compound; space group; method; E_f [eV/atom]
NiCo; C2; DFT-r2SCAN; 0.01